First-principles data

oxygen vacancy (V_O) close to the interface between amorphous ZrO<sub>2</sub> and amorphous Al<sub>2</sub>O<sub>3</sub>, z = 1.7 Å into a-ZrO<sub>2</sub> (z = 0 at interface 2), bonding neighbors: 1 Al, 2 Zr by TASK (remark: one site in one model; a nearby site is lower; a lower state of another sort isn't counted; includes a wider rearrangement of the stack; the carrier is trapped on other atoms nearby; not converged with the cell's size; a lower structure may be missing; the same calculation in HSE06 missed its lab check) → transition level above valence band of amorphous ZrO2 (+2/+1) 3.64 eV